Task: estimate the r2SCAN+D3(BJ)-ATM result for BaAu2O4 (I41/a) (remark: without LO-TO splitting).
Answer: top optical phonon 628 cm-1

Task: estimate the r²SCAN result for tetragonal Rb2AsCl5 (I4mm) (using the Rb2AsBr5 cell parameters) (remark: without LO-TO splitting).
Answer: top optical phonon 370 cm-1